Compound, Symmetry, Theory, Remark, Formation energy [eV/atom]
trigonal HfS₂Se₂V, P-3m1, HSE06 hybrid DFT, doubtful: it includes the strain energy of another functional's geometry, -1.3
Ba4AsTe2I, I4/mmm, mBEEF, -, -1.9
orthorhombic SbTi₂, Pnma, r2SCAN+rVV10, doubtful: it includes the strain energy of another functional's geometry, -0.5
orthorhombic MnPdPt₃, Imm2, HSE06 hybrid DFT, not the ground state; doubtful, -0.4
monoclinic AgAlSc₄Zn₂, C2, r2SCAN meta-GGA, -, -0.4
cubic CuGaMn₂, F-43m, r2SCAN meta-GGA, -, -0.2
monoclinic Al₅Rh₂Ti, Cm, optB88-vdW, doubtful: it includes the strain energy of another functional's geometry, -0.5
rhombohedral HgPb₃S₂Se₂, R3m, DFT (PBEsol), -, -0.4
tetragonal Ge₄Ir₈Li₃Zn, I4/mmm, HSE06 hybrid DFT, -, -0.4
triclinic N₄S₃SeSr₁₀, P1, DFT (PBEsol), -, -1.2
tetragonal Co₅MgSc₄, P4/mmm, r2SCAN meta-GGA, -, -0.2
orthorhombic Co₂Fe₃Pd₂, Imm2, HSE06 hybrid DFT, doubtful: it includes the strain energy of another functional's geometry, -0.2